DFT results

Task: estimate the HSE06 result for rhombohedral Cu$_{2}$AuPd (No. 160) (remark: without LO-TO splitting).
Answer: highest zone-center phonon frequency 230 cm⁻¹

Task: estimate the HSE06 result for tetragonal CsLiWO$_{4}$ (lithium cesium tungstate) (No. 82).
Answer: volume 21.0 Å³ per atom

Task: estimate the vdW-DF2 result for rhombohedral Cd$_{4}$MgS$_{5}$ (No. 160).
Answer: lowest optical phonon at the zone centre (negative if imaginary) 29.80 cm⁻¹

Task: estimate the HSE06 result for BaSrAg2Se3 (Cm).
Answer: density 5.862 g/cm³, mean distance to the nearest neighbour 2.855 Å, lattice constant a 16.13 Å, lattice constant b 4.355 Å, lattice constant c 12.83 Å and β of the conventional cell 121.6 °

Q: What does r²SCAN give for trigonal ZnCaO$_{2}$ (No. 152)?
A: The mean electron effective mass is 0.40 electron masses.

Task: estimate the HSE06 result for GaAlNP (Cc).
Answer: theoretical smallest direct gap 2.516 eV

Q: What does PET-OMAD-S (machine-learned potential) give for Ag2CdGeTe2Se2 (C2) (+1.5% biaxial strain in the (100) plane)?
A: The lowest optical phonon at the zone centre (negative if imaginary) is 27.30 cm⁻¹.

Q: What does PET-OMat-S (machine-learned potential) give for monoclinic RbCsH$_{2}$S$_{2}$ (No. 6) (under biaxial strain of +1.5% in the (100) plane)?
A: The volume is 30.8 Å³ per atom.

Task: estimate the HSE06 result for tetragonal Cu$_{3}$CdPd$_{2}$ (No. 123).
Answer: density of states within about 0.2 eV of the Fermi level 0.230 states/eV per atom

Q: What does MACE-MPA-0 (machine-learned potential) give for monoclinic In$_{2}$Ir (No. 12)?
A: The lowest optical phonon at the zone centre (negative if imaginary) is 69.54 cm⁻¹.

Q: What does PBEsol+D3(BJ) give for RbZnAs (P-6m2)?
A: The hole mass (harmonic mean over directions) is 0.168 m_e.

Task: estimate the LDA result for CaCu5-type Pt$_{5}$Sr (under biaxial strain of +2.4% in the (10$\bar{1}$0) plane).
Answer: theoretical band gap 0.00 eV

Q: What does r2SCAN+rVV10 give for tetragonal In$_{4}$YN$_{5}$ (No. 119)?
A: The formation energy is -0.44 eV per atom.

Task: estimate the BLYP result for Mg5VO6 (C2/m).
Answer: volume 9.9 Å³ per atom

Q: What does PBEsol give for orthorhombic Zr$_{2}$N (No. 58)?
A: The density of states within about 0.2 eV of the Fermi level is 0.520 states/eV per atom, the Drude plasma energy (mean over directions) is 4.009 eV and the resistivity times mean free path, ρλ (mean over directions) is 14.13 10⁻¹⁶ Ω m².

Q: What does HSE06 give for hexagonal InPd$_{5}$ (No. 189)?
A: The lowest optical phonon at the zone centre (negative if imaginary) is 80.55 cm⁻¹.